We ran r2SCAN+rVV10 with HSE06 band edges on TiSi(210) (Pnma) on top of Zr$_{3}$GeO$_{8}$(001) (I$\bar{4}$2m) (remark: this method failed a lab check: a barrier's change between two metals on one substrate) and found that its Schottky barrier Φ$_{n}$ is 1.51 eV and its Schottky barrier Φ$_{p}$ is 4.21 eV.